Computed values

Compound  Case  Theory  Remark  Solution energy (against bulk La) [eV]
La atom inserted into amorphous TiB2  inserted into the largest voids, then relaxed, average over sites  RPBE on r2SCAN geometries  not checked against measurements; a learned potential made the glass; the glass settled further at some sites  0.63